compound  symmetry  method  permittivity at 633 nm (ε1)  permittivity at 633 nm (ε2)
Y8P3Te4S  R-3m  r²SCAN+rVV10  4.0  9.0
Mg2AgAuGa  P21/m  DFT-r2SCAN  -13  16
La3Ta2P2N4  I4/mmm  DFT-r2SCAN  14  8.0
La2AgAl  P4/mmm  DFT-r2SCAN  -8.1  23
CuZn13  C2/m  DFT-r2SCAN  -34  37
Ba2PtCuZn6  R-3m  DFT-r2SCAN  -6.0  14
Sr2Pt4Ge3Bi  P-4m2  DFT-r2SCAN  -6.3  16
La2Ru2Zn3  C2/m  DFT-r2SCAN  2.0  20
Sr2LaSe3  C2/m  r²SCAN+rVV10  2.3  1.3
Hf3Tc2In  P4/mmm  DFT-r2SCAN  21  25
YNi2Rh3  P6/mmm  DFT-r2SCAN  -13  26
Hf6CO  P-31c  DFT-r2SCAN  4.8  18
ScZrMo4  F-43m  DFT-r2SCAN  -3.6  39
Mg4Pt5Ga  P4/mmm  DFT-r2SCAN  -7.9  16
Ag5PSe6  C2/m  DFT-r2SCAN  0.88  5.5
Y4ZnSe3  Pm-3m  DFT-r2SCAN  -0.96  6.0
Ba2NiBiN  P4/mmm  r²SCAN+rVV10  6.8  5.3
BaAu4In  C2/m  DFT-r2SCAN  -11  15
SrNbV2O8  P-3m1  r²SCAN+U  3.4  0.14
Ba2AgAu  Pmc2_1  DFT-r2SCAN  -4.5  9.9
Y6PdAg5  Cmmm  DFT-r2SCAN  -3.0  5.8
Sc8As4PS3  R-3m  DFT-r2SCAN  7.1  7.0
TaMnNi2  P4/mmm  DFT-r2SCAN  10  29
Ni3CuGe2  Imma  DFT-r2SCAN  -2.4  16